formula, space group, system, functional, remark, result
KSb4F13, I-4, -, GGA-PBEsol, -, theoretical width of the largest electronic gap close to EF 4.598 eV; theoretical ε(lowest unoccupied) − ε(highest occupied) 4.598 eV
Ni3AgSn2Bi, Cm, -, GGA-PBEsol, -, volume per atom 17 A^3/atom
Al4CO4, Cmc2_1, "C-site Ge, 1/6 substitution", r2SCAN+rVV10, -, theoretical width of the largest electronic gap close to EF 3.132 eV; theoretical ε(lowest unoccupied) − ε(highest occupied) 3.132 eV
Sn3TeSe8, R-3m, "two-dimensional crystal, 1L", sX-LDA, doubtful: this k-mesh is coarse for a metal, ionisation energy 6.1 eV
La2Sc, R32, -, HSE12s+SOC, -, average DOS within approximately ±0.2 eV of the Fermi level 1.265 states/eV per atom
CdHg4SeTe4, Imm2, "(010) surface, 4.6 Å film", GGA-PBEsol, -, E_vac − E_CBM 4.1 eV
RbKAgP, P2_1/m, -, HSE06 hybrid DFT, -, theoretical energy gap 1.8 eV
Ga8Te3Se4S, P1, "Se-site P (site 3 of 4), 1/8 substitution", rVV10, -, length of lattice vector a 3.954 Å; lattice constant b 6.853 Å; lattice constant c 16.48 Å; mean distance between the dopant and its 3 nearest neighbours 2.366 Å; per-atom volume change ΔV/V0 -1.556 %